{"compound": "Pb4SSe3", "space_group": "Cmmm", "system": "I substituting for Se (site 1 of 2), 1 in 12", "method": "optB88-vdW", "remark": "doubtful: it includes the strain energy of another functional's geometry", "energy of substitution [eV]": 0.33}
{"compound": "Y2AuZn", "space_group": "P4/mmm, no. 123", "system": "palladium substituting for gold, 1 in 8", "method": "r²SCAN", "density of states N(E) averaged over approximately E_F ± 0.4 eV [states/eV per atom]": 0.598}
{"compound": "La2Cu3Ga4Ge", "space_group": "P-4m2, no. 115", "method": "rMS-RPBEl", "density of states N(E) averaged over approximately E_F ± 0.4 eV [states/eV per atom]": 0.402}
{"compound": "Rb2AgAuH6(100) slab", "space_group": "I4/mmm, no. 139", "system": "5.8 Å film", "method": "HISS", "remark": "doubtful: it includes the strain energy of another functional's geometry", "surface energy per unit area [J/m2]": 0.15}
{"compound": "monoclinic V6C5(110) slab", "space_group": "C2/m, no. 12", "system": "12.5 Å film", "method": "vdW-DF2", "density of states N(E) averaged over approximately E_F ± 0.2 eV [states/eV per atom]": 0.625}
{"compound": "Nb3Mn8Ir", "space_group": "P3m1, no. 156", "system": "neutral niobium on the manganese site (site 1 of 4), 36-atom cell, from the pure elements", "method": "SOGGA", "remark": "doubtful: it includes the strain energy of another functional's geometry", "defect formation enthalpy ΔH_f [eV]": 1.10}
{"compound": "Y4AuCu2Zn", "space_group": "R-3m", "method": "HSE", "density of states N(E) averaged over approximately E_F ± 0.2 eV [states/eV per atom]": 0.535}
{"compound": "Fe5Co4Si3", "space_group": "Imm2, no. 44", "method": "SevenNet-0 (machine-learned potential)", "B_0 [GPa]": 208}
{"compound": "ScHf2Zr4(0001) slab", "space_group": "R-3m, no. 166", "system": "17.9 Å film", "method": "HSE", "calculated bandgap energy [eV]": 0.00}
{"compound": "RuRh2NiAl4", "space_group": "Amm2, no. 38", "method": "HSE", "density of states N(E) averaged over approximately E_F ± 0.4 eV [states/eV per atom]": 0.186}
{"compound": "Tl2ZnSiTe4", "space_group": "I-42m", "system": "(100) surface, 16.7 Å film", "method": "HSE", "surface energy per unit area [J/m2]": 0.13}
{"compound": "La3ScI4Br4", "space_group": "Cm, no. 8", "method": "r²SCAN+D3(BJ)-ATM", "ΔH_f [eV per atom]": -1.92}